First-principles data

At the PET-MAD, on structures that it relaxed and DFT didn't level, the (210) surface of TiPdSi [Pnma, orthorhombic] (remark: on (210), with the saddle 0.28 eV below the gas) shows an energy barrier for dissociating gaseous CO on the surface from a machine learning force field (MLFF), with structures optimised by the same model of 0.00 eV.